formula; symmetry; functional; remark; result
NaLi2PdF8; P2/m; r2SCAN; -; "effective density of valence states at 300 K 5.9e+20 per cm³; distance to the next valence band of its spin 0.29 eV; distance to the valence top of the other spin 0.00 eV"
Bi2MgCoO6; P21/c; r²SCAN+U; -; density 8.74 g/cm³
TmPd2Si2; I4/mmm; r2SCAN; -; "nearest neighbours (Si–Si) 2.29 Å; nearest neighbours (Pd–Si) 2.44 Å; nearest neighbours (Tm–Si) 3.12 Å"
La5Pd2Au2; Cmce; r2SCAN; -; "nearest neighbours (Pd–Pd) 2.85 Å; nearest neighbours (La–Pd) 3.05 Å; nearest neighbours (La–Au) 3.12 Å"
Nb2VSi6; C222; r2SCAN; metallic, and in good metals electrons carry most of the heat; "bulk over shear modulus 1.21; longitudinal sound speed 8.47 km/s; transverse sound speed 5.31 km/s; mean sound speed 5.84 km/s; Debye temperature 723 K; minimum lattice thermal conductivity 1.8 W/(m K)"
Y4PSeS2; P2/m; r2SCAN; -; "wavelength (dip in reflectance) 490 nm; reflectance (dip in reflectance) 9 %"
Mg7In4; P-6m2; r2SCAN; -; "width of hyperbolic range 0.00 eV; mean interband ε2 from 800 to 2500 nm 35"
Rb3AuTe2; R-3c; r²SCAN+rVV10 shifted to the HSE06 gap; -; "onset of direct absorption at 1 per μm 3.43 eV; calculated onset above band gap 0.52 eV; onset of direct absorption at 10 per μm 3.68 eV; direct absorption at 589 nm 0.00 per μm; efficiency of an ideal solar cell 0.5 μm thick by direct absorption 1.9 %"
BaB2Se6; Cmce; r2SCAN; -; "elastic constant (C44) 3.8 GPa; elastic constant (C55) 6.1 GPa; elastic constant (C66) 35.4 GPa"
RbCuSb2Cl8; P-1; r²SCAN+rVV10; -; "calculated least direct gap 2.09 eV; calculated band gap with spin-orbit coupling 1.97 eV"
NaGdCoWO6; P21; r²SCAN+U; -; "field gradient Vzz (Na) -0.70 ×10²¹ V/m²; field gradient's asymmetry (Na) 0.60; quadrupole coupling size (Na) 1.77 MHz; highest NQR line (Na) 0.938 MHz; field gradient Vzz (Gd) -11.3 ×10²¹ V/m²; field gradient's asymmetry (Gd) 0.24"
KCrP2S7; C2; r2SCAN; -; "bulk over shear modulus 1.77; longitudinal sound speed 3.96 km/s; transverse sound speed 2.25 km/s; mean sound speed 2.50 km/s; Debye temperature 258 K; minimum lattice thermal conductivity 0.56 W/(m K)"
LaCe3Ti4O12; Pm; r²SCAN+U; -; "mean Bader basin volume (La) 17.5 Å³; mean Bader basin volume (Ce) 17.1 Å³; mean Bader basin volume (Ti) 7.8 Å³; mean Bader basin volume (O) 12.5 Å³"
K2DyBiSe4; P2/m; r²SCAN+rVV10 shifted to the HSE06 gap; -; "refractive index at 589 nm (nearly perpendicular to the ab plane) 2.64; refractive index at 589 nm (at 5° from a) 2.98; refractive index at 589 nm (along b) 3.00"
C20H10ClFN2O; P-1; r²SCAN+rVV10; -; "electrons per atom (filled shells, C 2p) 2.6; band centre from the valence band top (filled shells, C 2p) -5.23 eV; electrons per atom (filled shells, H 1s) 0.7; band centre from the valence band top (filled shells, H 1s) -6.08 eV; electrons per atom (filled shells, O 2p) 4.6; band centre from the valence band top (filled shells, O 2p) -3.84 eV"
LaMgAl; P63mc; r2SCAN; -; "plasma frequency 1.54 eV; rms Fermi velocity 3.94 ×10⁵ m/s; resistivity times mean free path 86.1 ×10⁻¹⁶ Ω m²; lowest plasma frequency 0.95 eV; highest plasma frequency 1.76 eV; resistivity times mean free path along best axis 68.2 ×10⁻¹⁶ Ω m²"
Ba2GaSnSe5; Cmc21; r²SCAN+rVV10; -; states at the Fermi level 0.30 per eV per atom
Au4Zn3Al; I4/mmm; r2SCAN; -; resistivity times mean free path along worst axis 10.4 ×10⁻¹⁶ Ω m²
IrCl6F2; P21/c; r²SCAN+rVV10; -; "hole mass (at 22° from [101]) 1.9 m_e; hole mass (along b) 9.5 m_e; hole mass (at 2° from [10−1]) 28 m_e"
Mg4NiIn; C2/c; r2SCAN; -; "quadrupole coupling size (In) 75.7 MHz; highest NQR line (In) 12.2 MHz"
Sc3PdSe; Cmcm; r2SCAN; -; "interband ε2 (0.5 eV) 44; interband ε2 (0.75 eV) 34; interband ε2 (1 eV) 31; interband ε2 (1.25 eV) 24; interband ε2 (1.5 eV) 17; interband ε2 (2 eV) 8.5"
CuMg6ZnO8; P4/mmm; r²SCAN+U; -; formation energy -2.57 eV/atom
BaGdSi4N7; P63mc; r2SCAN; -; site moments (Gd) 6.86 μB
Li3Nb6O11; P-3m1; r2SCAN; -; site moments (Nb) 0.17 μB